Crystal	Space group	Case	Theory	IP [eV]
AgAlSe2	R-3m	(11-20) surface, 3.7 Å film	PBEsol	5.94